compound, symmetry, case, functional, remark, total spin moment per cell [μB], largest on-site spin moment [μB]
silica, No. 4, "neutral Si monovacancy (site 1 of 2), calculated in a cell of 36 atoms", PBEsol, -, 4, 0.726
ZrVF₆, No. 139, "neutral antisite Zr on the vanadium sublattice, calculated in a cell of 32 atoms", RPBE, -, 1, 2.592
GeSi₁₁, No. 8, "neutral Si monovacancy (site 11 of 11), calculated in a cell of 36 atoms", LDA, doubtful, 0.493, 0.266
Mo₄S₅Te₃, No. 156, "neutral Mo monovacancy (site 1 of 4), calculated in a cell of 36 atoms", r²SCAN+D3(BJ), doubtful, 0.277, 0.058